Computed values

Compound  Symmetry  Theory  Remark  ΔH$_{mix}$ relative to Ga$_2$AsI (Cm) and Al$_2$AsI (Cm) [meV per atom]
Al$_2$Ga$_4$As$_3$I$_3$  Cm  PBEsol+D3(BJ)  doubtful: it includes the strain energy of another functional's geometry  -11.33